Simulation summary

Task: estimate the r2SCAN+rVV10 result for a surface Ti atom (bonded to 5 N, and to N of the adsorbate; 0.1 Å below the adsorbate-free surface's top heavy atom) beside intact adsorbed NH3 on bare, unpassivated (100) TiN (surface concentration Γ = 0.86 nm⁻²).
Answer: min. Ti-N bond distance 2.08 angstrom, longest Ti-N bond distance 2.13 angstrom and length of the Ti-N bond to the adsorbed species 2.28 angstrom